orthorhombic aluminum orthophosphate (space group Cmcm, orthorhombic); PBE0; calculated minimum direct band gap: 8.15 eV; density: 3.48 g/cm3; energy relative to competing phases: 96 meV atom⁻¹; vs observed: AlPO4 (phase not stated): density 2.56 g/cm³ (specific gravity)